According to r2SCAN, Li₇In (space group P1̄, #2) has a ΔEf of -0.16 eV/atom.